Simulation summary

DFT-HSE06 gives In4GaB3Al2Sb10 in C2 (remark: doubtful: it includes the strain energy of another functional's geometry) an energy of mixing ΔE_mix (reference states: In2Ga2AlSb5 and In2B2AlSb5, both in space group C2221) of -15.68 meV per atom.